{"formula": "PbBaRb2Br6", "sg": "P21/c, monoclinic", "xc": "r2SCAN+rVV10", "distance between the nearest lead and bromine atoms [Å]": 3.01, "distance between the nearest barium and bromine atoms [Å]": 3.17, "distance between the nearest rubidium and bromine atoms [Å]": 3.39}
{"formula": "Cd3CaI8", "sg": "R-3m, rhombohedral", "xc": "r2SCAN+rVV10", "distance between the nearest cadmium and iodine atoms [Å]": 3.01, "distance between the nearest calcium and iodine atoms [Å]": 3.10}
{"formula": "CrB-type AlHf", "xc": "r2SCAN", "closest Al–Al contact distance [Å]": 2.62, "distance between the nearest hafnium and aluminum atoms [Å]": 2.86}
{"formula": "Y3GeO8H3", "sg": "P21/m, monoclinic", "xc": "r2SCAN", "distance between the nearest oxygen and hydrogen atoms [Å]": 0.97, "distance between the nearest germanium and oxygen atoms [Å]": 1.77, "distance between the nearest yttrium and oxygen atoms [Å]": 2.24}
{"formula": "CuAg3Cl4", "sg": "I-42m, tetragonal", "xc": "r2SCAN+rVV10", "distance between the nearest copper and chlorine atoms [Å]": 2.34, "distance between the nearest silver and chlorine atoms [Å]": 2.60}
{"formula": "Ca2VO4", "sg": "P21/c", "xc": "r2SCAN+U", "distance between the nearest vanadium and oxygen atoms [Å]": 1.73, "distance between the nearest calcium and oxygen atoms [Å]": 2.28}
{"formula": "BaSrBr4", "sg": "R-3m", "xc": "r2SCAN+rVV10", "distance between the nearest strontium and bromine atoms [Å]": 3.16, "distance between the nearest barium and bromine atoms [Å]": 3.28}
{"formula": "ordered Mg0.5Zn4.5Cu", "sg": "P6/mmm, hexagonal", "xc": "r2SCAN", "distance between the nearest copper and zinc atoms [Å]": 2.41, "closest Mg–Mg contact distance [Å]": 2.83}
{"formula": "Cu2YCsP2", "sg": "P-3m1, trigonal", "xc": "r2SCAN", "distance between the nearest copper and phosphorus atoms [Å]": 2.32, "distance between the nearest yttrium and phosphorus atoms [Å]": 2.93, "distance between the nearest cesium and copper atoms [Å]": 3.66}
{"formula": "VTaO4", "sg": "Cmmm, orthorhombic", "xc": "r2SCAN+U", "distance between the nearest tantalum and oxygen atoms [Å]": 1.96, "distance between the nearest vanadium and oxygen atoms [Å]": 2.01}
{"formula": "Co5PtS8", "sg": "F-43m", "xc": "r2SCAN", "distance between the nearest cobalt and sulfur atoms [Å]": 2.23, "distance between the nearest platinum and sulfur atoms [Å]": 2.29}
{"formula": "IrCoBaAs2", "sg": "I-4m2, tetragonal", "xc": "r2SCAN", "distance between the nearest cobalt and arsenic atoms [Å]": 2.40, "distance between the nearest iridium and arsenic atoms [Å]": 2.40, "distance between the nearest barium and arsenic atoms [Å]": 3.45}
{"formula": "InNb2", "sg": "I4/mmm, tetragonal", "xc": "r2SCAN", "closest Nb–Nb contact distance [Å]": 2.80, "distance between the nearest niobium and indium atoms [Å]": 3.01}
{"formula": "BiPtBaAs", "sg": "Cmcm, orthorhombic", "xc": "r2SCAN+rVV10", "distance between the nearest platinum and arsenic atoms [Å]": 2.56, "distance between the nearest platinum and bismuth atoms [Å]": 2.83, "distance between the nearest barium and platinum atoms [Å]": 3.39}
{"formula": "Cr3Mn5O16", "sg": "Cm, monoclinic", "xc": "r2SCAN+U", "distance between the nearest chromium and oxygen atoms [Å]": 1.82, "distance between the nearest manganese and oxygen atoms [Å]": 1.87}
{"formula": "RhMg3", "sg": "P63/mmc, hexagonal", "xc": "r2SCAN", "distance between the nearest magnesium and rhodium atoms [Å]": 2.64}